Relaxed structures from a DFT study of Mg on Ga's site at the Ga core of the Frank partial of vacancy type in GaAs (F-43m)

They can include metastable forms and reference structures, such as a clean host or a free molecule. Learned potentials proposed many of the starting structures, and made any amorphous part.

The defect in the dipole's cell (As308Ga307Mg, charge -1), relaxed in r2SCAN:
616
Lattice="21.3215 -21.2769 -1.8854 20.0624 21.2769 1.9412 0 0 16.0337" pbc="T T T"
Ga 26.29 -11.033 0.028
As 26.296 -8.577 0.033
Ga 28.549 -7.617 0.015
As 33.072 -7.461 0.026
Ga 7.865 -6.638 0.043
Ga 35.275 -6.266 0.05
As 28.551 -5.215 0.044
Ga 24.021 -4.532 0.036
As 7.915 -4.168 0.032
As 35.284 -3.739 0.046
Ga 10.278 -3.615 -0.032
Ga 3.353 -2.953 0.029
As 24.098 -2.099 0.028
Ga 29.578 -1.727 0.014
Ga 26.365 -1.209 0.016
As 3.495 -0.468 0.042
As 37.707 -0.356 0.048
As 19.102 -18.343 0.091
Ga 21.488 -17.578 0.093
As 21.581 -15.115 0.072
Ga 23.938 -14.334 0.06
Ga 16.941 -14.101 0.077
As 23.97 -11.872 0.05
As 17 -11.636 0.07
Ga 19.346 -10.946 0.064
Ga 12.427 -10.403 0.077
As 19.382 -8.497 0.062
As 12.444 -7.947 0.089
Ga 21.705 -7.747 0.051
Ga 14.813 -7.39 0.059
As 21.717 -5.304 0.051
As 14.846 -4.958 0.061
Ga 17.193 -4.329 0.067
Ga 30.603 -3.877 0.083
Ga 37.638 -2.853 0.054
As 17.236 -1.91 0.094
Ga 19.548 -1.174 0.073
Ga 12.703 -0.595 0.095
Ga 14.958 2.113 0.216
As 12.601 1.736 0.871
Ga 9.474 7.57 1.784
As 7.359 6.186 1.937
As 14.096 7.648 1.921
As 9.534 10.027 1.872
As 16.309 11.022 1.948
Ga 11.688 11.33 1.909
Ga 27.459 -14.287 2.034
As 27.475 -11.787 2.04
Ga 29.692 -10.629 2.016
As 29.771 -8.172 2.036
Ga 25.156 -7.759 2.039
Ga 31.913 -6.809 2.05
As 25.158 -5.311 2.04
Ga 27.421 -4.384 2.029
As 4.504 -3.831 2.032
Ga 6.893 -3.163 2.033
As 27.721 -1.952 2.034
Ga 23 -1.248 2.042
As 7.171 -0.65 2.022
As 34.063 -0.314 2.041
Ga 4.811 0.321 2.02
Ga 31.863 0.985 2.023
As 22.99 1.181 2.045
Ga 25.301 1.953 2.031
As 4.967 2.822 2.01
As 32.151 3.472 2.021
Ga 7.374 3.611 2.017
Ga 34.533 4.027 2.023
As 25.299 4.363 2.025
As 18.538 4.523 2.045
Ga 27.646 4.924 2.019
Ga 20.827 5.301 2.026
As 34.648 6.516 2.012
As 27.722 7.36 2.006
As 20.845 7.742 1.994
Ga 30.099 7.864 2.007
Ga 23.158 8.486 1.999
Ga 16.339 8.58 1.962
As 30.121 10.323 1.999
As 23.185 10.93 1.984
Ga 25.526 11.608 1.99
Ga 18.613 11.865 1.963
As 25.562 14.056 1.978
As 18.638 14.321 1.953
Ga 20.976 15.107 1.965
As 21.045 17.567 1.957
As 22.677 -18.405 2.102
Ga 17.931 -17.492 2.094
As 25.117 -15.146 2.067
As 18.06 -15.012 2.08
Ga 20.42 -14.275 2.077
As 20.479 -11.812 2.068
As 13.545 -11.336 2.071
Ga 22.816 -11.04 2.056
Ga 15.897 -10.715 2.073
As 22.845 -8.583 2.053
As 15.923 -8.265 2.074
As 8.957 -7.565 2.055
Ga 18.272 -7.62 2.067
Ga 11.307 -6.962 2.064
As 18.299 -5.184 2.071
As 11.323 -4.479 2.07
Ga 20.615 -4.451 2.058
As 31.927 -4.312 2.066
Ga 13.733 -4.114 2.067
Ga 34.068 -2.948 2.052
As 20.689 -2.014 2.061
As 13.702 -1.719 2.077
Ga 16.079 -1.077 2.084
Ga 38.948 0.453 2.05
As 16.257 1.314 2.094
Ga 18.526 2.092 2.062
Ga 13.996 5.255 2.125
As 11.571 4.742 2.534
As 12.745 1.498 3.386
As 10.85 6.879 3.66
Ga 12.9 8.271 3.902
As 12.896 10.701 3.918
As 15.153 14.244 3.94
As 17.508 17.598 3.946
As 19.968 20.878 3.948
Ga 26.277 -11.035 4.045
As 26.286 -8.577 4.046
As 12.448 -7.935 4.045
Ga 28.522 -7.583 4.027
As 33.097 -7.502 4.042
As 28.51 -5.188 4.037
Ga 24.021 -4.54 4.049
Ga 30.567 -3.878 4.041
As 35.301 -3.745 4.049
Ga 3.353 -2.957 4.028
Ga 29.524 -1.707 4.015
Ga 26.37 -1.24 4.044
As 3.5 -0.473 4
Ga 1.16 0.398 3.996
As 30.53 0.49 4.037
Ga 35.355 0.508 4.035
As 26.395 1.146 4.048
Ga 15.043 2.109 4.029
As 8.553 2.615 4.045
As 35.613 3.043 4.031
Ga 3.746 3.654 3.996
As 28.733 4.113 4.045
As 21.915 4.453 4.038
Ga 31.119 4.475 4.038
Ga 24.222 5.194 4.043
Ga 17.433 5.345 4.046
As 31.207 6.936 4.017
Ga 33.57 7.48 4.019
As 24.269 7.626 4.002
As 17.439 7.778 3.987
Ga 26.61 8.276 3.988
Ga 19.735 8.585 3.998
As 26.64 10.711 3.987
As 19.748 11.035 3.975
Ga 29.014 11.251 4
Ga 15.133 11.767 3.951
Ga 22.073 11.802 3.983
As 22.119 14.258 3.972
Ga 24.472 14.972 3.983
Ga 17.468 15.128 3.955
Ga 19.873 18.401 3.956
As 19.104 -18.344 4.102
Ga 21.49 -17.582 4.107
As 21.579 -15.118 4.085
Ga 23.935 -14.338 4.074
Ga 16.94 -14.106 4.082
As 23.962 -11.874 4.063
As 17 -11.64 4.075
Ga 19.347 -10.948 4.072
Ga 12.435 -10.391 4.06
As 19.383 -8.498 4.069
Ga 21.707 -7.751 4.06
Ga 14.813 -7.369 4.084
Ga 7.857 -6.634 4.059
Ga 35.284 -6.274 4.057
As 21.717 -5.307 4.061
As 14.84 -4.932 4.094
Ga 17.193 -4.324 4.076
As 7.899 -4.161 4.063
Ga 37.648 -2.852 4.062
As 24.099 -2.107 4.054
As 17.247 -1.905 4.066
Ga 19.563 -1.167 4.056
Ga 12.703 -0.787 4.134
As 37.71 -0.355 4.053
Ga 8.245 0.114 4.148
As 19.563 1.264 4.092
Ga 21.865 2.016 4.051
As 15.171 4.502 4.087
Ga 10.267 -3.64 4.176
Ga 11.028 3.091 4.25
As 10.348 -1.221 4.815
Ga 28.611 1.82 4.804
Ga 9.561 7.321 5.786
As 9.603 9.864 5.831
As 7.347 6.146 5.901
As 13.994 7.52 5.939
Ga 11.697 11.287 5.925
Ga 27.493 -14.308 6.048
As 27.49 -11.803 6.036
Ga 29.721 -10.673 5.954
As 29.784 -8.201 5.998
Ga 31.911 -6.806 6.027
Ga 27.42 -4.376 6.043
As 31.927 -4.307 6.018
As 4.468 -3.847 6.042
Ga 34.084 -2.964 6.048
As 27.74 -1.947 6.039
As 34.124 -0.345 6.047
Ga 4.663 0.341 6.03
Ga 31.925 0.863 6.042
Ga 25.226 1.912 6.045
As 4.95 2.823 5.999
As 32.149 3.408 6.029
Ga 7.374 3.601 6.018
Ga 34.52 4.018 6.034
As 25.339 4.344 6.028
Ga 27.671 5.057 6.028
Ga 20.811 5.29 6.044
As 34.646 6.509 6.026
As 27.708 7.457 6.013
As 20.857 7.734 5.998
Ga 30.103 7.883 6.015
Ga 16.25 8.513 5.981
Ga 23.167 8.487 6.002
As 30.13 10.338 6.007
As 23.186 10.929 5.988
As 16.283 10.976 5.962
Ga 25.531 11.588 5.996
Ga 18.591 11.843 5.975
As 25.561 14.042 5.99
As 18.628 14.306 5.964
Ga 20.968 15.099 5.973
As 21.043 17.561 5.962
As 22.688 -18.404 6.114
Ga 17.929 -17.491 6.102
As 25.135 -15.146 6.075
As 18.057 -15.01 6.089
Ga 20.416 -14.274 6.086
As 20.477 -11.811 6.077
As 13.536 -11.314 6.077
Ga 22.812 -11.037 6.067
Ga 15.896 -10.728 6.079
As 22.843 -8.58 6.065
As 15.925 -8.283 6.076
Ga 25.154 -7.754 6.052
As 8.972 -7.57 6.06
Ga 18.27 -7.625 6.075
Ga 11.357 -7.089 6.076
As 25.158 -5.306 6.056
As 18.295 -5.191 6.077
As 11.409 -4.661 6.083
Ga 20.611 -4.457 6.068
Ga 13.745 -4.01 6.1
Ga 6.835 -3.164 6.064
As 20.661 -2.023 6.069
As 13.852 -1.566 6.14
Ga 22.976 -1.259 6.063
Ga 16.201 -1.034 6.084
As 6.921 -0.634 6.084
Ga 38.956 0.451 6.06
As 22.944 1.169 6.054
As 16.058 1.369 6.134
Ga 18.393 2.108 6.081
As 18.509 4.535 6.07
Ga 13.899 5.072 6.074
As 12.107 3.429 6.385
As 10.38 -1.184 7.342
Ga 28.609 1.818 7.279
As 10.705 6.859 7.845
Ga 12.834 8.193 7.94
As 12.88 10.652 7.941
Ga 26.289 -11.033 8.045
As 26.296 -8.578 8.049
Ga 28.549 -7.618 8.016
As 28.552 -5.217 8.015
As 7.915 -4.168 8.048
Ga 30.603 -3.878 8.001
Ga 10.278 -3.615 7.985
Ga 3.353 -2.954 8.048
Ga 26.364 -1.211 8.04
Ga 8.332 0.21 7.963
Ga 1.158 0.4 8.035
As 30.533 0.486 8.036
As 26.391 1.17 8.047
As 8.584 2.823 8.046
As 35.612 3.041 8.038
Ga 3.766 3.655 8.005
As 28.733 4.119 8.015
As 21.923 4.449 8.041
Ga 31.12 4.477 8.018
Ga 24.225 5.201 8.012
As 31.207 6.939 8.018
Ga 33.567 7.495 8.024
As 24.266 7.631 8.009
As 17.448 7.777 7.982
Ga 26.608 8.276 8.032
Ga 19.742 8.582 7.992
As 26.637 10.71 8.011
As 19.749 11.031 7.981
Ga 29.009 11.25 8.009
Ga 15.113 11.752 7.959
Ga 22.072 11.795 7.99
As 15.147 14.238 7.955
As 22.11 14.25 7.98
Ga 24.459 14.961 7.987
Ga 17.465 15.126 7.965
As 17.509 17.598 7.958
Ga 19.879 18.403 7.966
As 19.993 20.881 7.957
As 19.102 -18.343 8.107
Ga 21.488 -17.578 8.11
As 21.581 -15.115 8.089
Ga 23.938 -14.334 8.076
Ga 16.943 -14.1 8.093
As 23.97 -11.872 8.066
As 17.001 -11.634 8.087
Ga 19.347 -10.945 8.082
Ga 12.429 -10.401 8.094
As 19.382 -8.496 8.079
As 12.445 -7.946 8.105
Ga 21.706 -7.747 8.071
As 33.072 -7.461 8.053
Ga 14.814 -7.388 8.075
Ga 7.865 -6.638 8.06
Ga 35.275 -6.266 8.069
As 21.717 -5.303 8.072
As 14.847 -4.957 8.077
Ga 24.021 -4.532 8.063
Ga 17.193 -4.328 8.083
As 35.284 -3.74 8.069
Ga 37.639 -2.854 8.073
As 24.098 -2.098 8.069
As 17.236 -1.909 8.101
Ga 29.573 -1.731 8.067
Ga 19.549 -1.173 8.081
Ga 12.702 -0.594 8.111
As 3.495 -0.469 8.059
As 37.708 -0.357 8.066
Ga 35.352 0.506 8.062
As 19.571 1.259 8.053
Ga 21.874 2.01 8.068
As 15.113 4.518 8.117
Ga 17.39 5.346 8.08
Ga 14.958 2.114 8.233
Ga 10.732 4.354 8.162
As 12.602 1.737 8.886
Ga 9.474 7.569 9.805
As 27.85 -1.947 9.928
As 14.096 7.648 9.943
As 9.533 10.027 9.895
Ga 11.688 11.33 9.932
Ga 29.688 -10.616 10.034
Ga 27.451 -4.369 10.006
As 4.505 -3.832 10.049
As 7.171 -0.65 10.04
Ga 4.811 0.32 10.038
Ga 31.858 0.989 10.05
As 4.967 2.822 10.027
As 32.153 3.476 10.038
Ga 7.374 3.61 10.034
Ga 34.535 4.029 10.04
As 25.294 4.38 10.032
Ga 27.643 4.931 10.038
Ga 20.83 5.301 10.044
As 7.359 6.186 9.956
As 34.649 6.518 10.029
As 27.723 7.366 10.019
As 20.846 7.742 10.01
Ga 30.101 7.867 10.024
Ga 23.159 8.484 10.013
Ga 16.34 8.58 9.981
As 30.123 10.325 10.015
As 23.186 10.928 9.999
As 16.31 11.022 9.968
Ga 25.526 11.607 10.005
Ga 18.614 11.865 9.982
As 25.562 14.055 9.994
As 18.639 14.321 9.973
Ga 20.977 15.106 9.983
As 21.046 17.566 9.976
As 22.677 -18.405 10.119
Ga 17.931 -17.491 10.11
As 25.117 -15.144 10.084
As 18.06 -15.011 10.097
Ga 20.421 -14.274 10.094
Ga 27.458 -14.284 10.052
As 20.481 -11.811 10.084
As 27.474 -11.783 10.057
As 13.547 -11.331 10.087
Ga 22.818 -11.036 10.072
Ga 15.899 -10.713 10.09
As 22.849 -8.58 10.07
As 15.923 -8.264 10.091
As 29.761 -8.154 10.05
Ga 25.16 -7.742 10.055
As 8.958 -7.564 10.071
Ga 18.27 -7.621 10.084
Ga 11.308 -6.961 10.08
Ga 31.893 -6.776 10.058
As 25.17 -5.293 10.064
As 18.295 -5.185 10.087
As 11.324 -4.478 10.086
Ga 20.611 -4.451 10.079
As 31.884 -4.27 10.053
Ga 13.733 -4.114 10.083
Ga 6.894 -3.163 10.051
Ga 34.049 -2.943 10.064
As 20.669 -2.014 10.069
As 13.704 -1.718 10.091
Ga 22.979 -1.262 10.093
Ga 16.082 -1.077 10.097
As 34.059 -0.31 10.058
Ga 38.946 0.454 10.068
As 23.002 1.175 10.066
As 16.259 1.314 10.109
Ga 25.313 1.974 10.087
Ga 18.528 2.09 10.08
As 18.54 4.522 10.06
Ga 13.998 5.255 10.145
As 11.572 4.743 10.554
As 12.747 1.498 11.402
As 10.85 6.881 11.68
Ga 12.899 8.275 11.923
As 12.894 10.707 11.942
Ga 28.514 -7.557 12.044
Ga 3.353 -2.957 12.045
Ga 29.508 -1.668 12.038
As 3.5 -0.473 12.017
Ga 1.16 0.399 12.012
Ga 15.045 2.107 12.045
As 35.612 3.045 12.049
Ga 3.746 3.656 12.013
As 31.213 6.946 12.033
Ga 33.575 7.486 12.036
As 24.269 7.629 12.019
As 17.441 7.777 12.004
Ga 26.61 8.278 12.004
Ga 19.738 8.585 12.015
As 26.641 10.713 12.003
As 19.75 11.034 11.993
Ga 29.015 11.252 12.017
Ga 15.132 11.769 11.97
Ga 22.075 11.799 12
As 15.15 14.246 11.961
As 22.12 14.256 11.99
Ga 24.473 14.971 12
Ga 17.466 15.128 11.974
As 17.504 17.598 11.966
Ga 19.87 18.401 11.975
As 19.967 20.878 11.966
As 19.103 -18.343 12.118
Ga 21.49 -17.581 12.123
As 21.579 -15.117 12.102
Ga 23.935 -14.335 12.091
Ga 16.939 -14.109 12.099
As 23.963 -11.871 12.08
As 16.997 -11.645 12.092
Ga 19.342 -10.955 12.089
Ga 26.277 -11.027 12.062
Ga 12.435 -10.389 12.077
As 26.286 -8.568 12.063
As 19.373 -8.51 12.086
As 12.448 -7.934 12.062
Ga 21.694 -7.769 12.077
As 33.075 -7.469 12.059
Ga 14.813 -7.369 12.101
Ga 7.858 -6.634 12.076
Ga 35.274 -6.265 12.074
As 21.697 -5.336 12.078
As 28.499 -5.157 12.054
As 14.839 -4.932 12.11
Ga 23.983 -4.538 12.066
Ga 17.191 -4.324 12.093
As 7.9 -4.16 12.08
Ga 30.551 -3.842 12.057
As 35.281 -3.738 12.066
Ga 37.635 -2.852 12.079
As 24.052 -2.14 12.074
As 17.241 -1.906 12.083
Mg 26.43 -1.333 12.057
Ga 19.557 -1.169 12.073
As 37.706 -0.354 12.07
As 30.513 0.525 12.057
Ga 35.351 0.51 12.053
As 26.381 1.148 12.068
As 19.566 1.263 12.109
Ga 21.871 2.012 12.067
As 8.553 2.615 12.062
As 28.743 4.143 12.061
As 15.174 4.5 12.105
As 21.917 4.45 12.055
Ga 31.126 4.488 12.054
Ga 24.224 5.198 12.061
Ga 17.436 5.343 12.063
Ga 10.268 -3.639 12.193
Ga 12.707 -0.787 12.151
Ga 8.246 0.114 12.165
Ga 11.029 3.09 12.267
As 10.351 -1.22 12.832
Ga 28.567 1.854 12.795
Ga 9.559 7.33 13.803
As 9.599 9.877 13.849
As 7.347 6.15 13.918
Ga 11.687 11.312 13.942
Ga 29.717 -10.659 13.972
As 29.774 -8.182 14.018
Ga 22.953 -1.275 14.048
Ga 4.664 0.342 14.047
Ga 25.229 1.925 14.031
As 4.95 2.824 14.016
As 32.149 3.416 14.047
Ga 7.374 3.603 14.034
Ga 27.665 5.065 14.044
As 34.646 6.509 14.043
As 13.996 7.519 13.955
As 27.708 7.464 14.031
As 20.859 7.734 14.016
Ga 30.104 7.886 14.032
Ga 16.252 8.512 13.997
Ga 23.169 8.485 14.021
As 30.131 10.34 14.024
As 23.188 10.927 14.007
As 16.285 10.976 13.979
Ga 25.532 11.587 14.014
Ga 18.593 11.842 13.992
As 25.562 14.042 14.007
As 18.628 14.306 13.98
Ga 20.969 15.098 13.989
As 21.043 17.561 13.979
As 22.689 -18.403 14.131
Ga 17.929 -17.491 14.119
As 25.135 -15.145 14.092
As 18.057 -15.01 14.107
Ga 20.417 -14.274 14.103
Ga 27.493 -14.305 14.064
As 20.479 -11.81 14.094
As 27.489 -11.799 14.052
As 13.534 -11.315 14.094
Ga 22.814 -11.034 14.085
Ga 15.895 -10.73 14.096
As 22.847 -8.577 14.081
As 15.922 -8.285 14.093
Ga 25.158 -7.738 14.07
As 8.972 -7.571 14.078
Ga 18.267 -7.628 14.092
Ga 11.357 -7.09 14.094
Ga 31.891 -6.773 14.053
As 25.17 -5.289 14.065
As 18.29 -5.194 14.095
As 11.41 -4.662 14.1
Ga 20.605 -4.459 14.08
Ga 27.448 -4.36 14.098
As 31.883 -4.264 14.065
Ga 13.746 -4.01 14.117
As 4.469 -3.847 14.058
Ga 6.836 -3.164 14.081
Ga 34.063 -2.958 14.07
As 20.639 -2.025 14.094
Ga 16.204 -1.035 14.105
As 6.922 -0.634 14.1
As 34.117 -0.339 14.064
Ga 38.955 0.452 14.076
Ga 31.918 0.874 14.052
As 22.949 1.161 14.068
Ga 18.394 2.105 14.096
Ga 34.519 4.02 14.052
As 25.333 4.356 14.054
As 18.511 4.533 14.087
Ga 13.901 5.071 14.09
Ga 20.814 5.289 14.059
As 27.867 -1.941 14.176
As 13.854 -1.566 14.159
As 16.059 1.367 14.151
As 12.109 3.43 14.4
Ga 28.611 1.825 15.272
As 10.381 -1.185 15.359
As 10.705 6.86 15.858
As 12.877 10.658 15.95
Ga 8.332 0.21 15.98
As 26.392 1.17 16.044
Ga 3.766 3.656 16.021
As 28.731 4.121 16.028
Ga 31.118 4.48 16.036
Ga 24.224 5.201 16.036
As 31.207 6.94 16.035
Ga 33.566 7.494 16.04
As 24.266 7.631 16.035
As 17.449 7.776 15.998
Ga 12.833 8.197 15.951
Ga 19.743 8.582 16.009
As 26.637 10.71 16.03
As 19.75 11.031 15.997
Ga 29.009 11.25 16.027
Ga 15.112 11.754 15.973
Ga 22.073 11.795 16.007
As 15.144 14.24 15.967
As 22.111 14.25 15.997
Ga 24.46 14.961 16.004
Ga 17.463 15.127 15.98
As 17.505 17.599 15.971
Ga 19.877 18.404 15.981
As 19.992 20.882 15.973
Ga 1.158 0.4 16.051
As 30.528 0.493 16.053
Ga 35.351 0.506 16.077
As 19.569 1.258 16.072
Ga 21.871 2.011 16.066
As 8.584 2.823 16.061
As 35.612 3.041 16.056
As 21.923 4.449 16.059
As 15.114 4.516 16.133
Ga 17.39 5.346 16.095
Ga 26.608 8.276 16.052
Ga 10.731 4.355 16.175
